Computed values

crystal; space group; case; theory; surface energy [J/m²]
Ni₂RhRu; I4̄m2; (100) face, 7.2 Å film; r2SCAN+rVV10; 3.2